DFT results

We ran LAK on r2SCAN geometries on an O atom (bonded to 2 In, 1 Ga and 1 Zn; 3.88 Å from the defect) at an O vacancy holding one H (charge -1; as H on metal; the missing O was bonded to 1 In, 1 Ga and 1 Zn; nearest metals In at 1.6 Å, Ga at 1.7 Å, Zn at 2.5 Å, Zn at 2.7 Å and Ga at 3.7 Å) in InGaZnO4 in the amorphous phase (remark: such values missed their lab check; a learned potential made the glass; metals trap two of the electrons, and in HSE06 such forms are almost never as stable as charge +1) and found that its ¹⁷O quadrupolar coupling constant C_Q is -3.22 MHz.